Computed values

At the ωB97M-V/SMD//B3LYP-D4 with 12 explicit outer waters level, [Ru(C2H3O2)(OH)3(H2O)2](aq) (octahedral, triplet, ligand bound by 1 carboxyl O; ligand, in any protonation state: acetate) shows a net IAO charge on the outer-sphere waters of -0.01 e.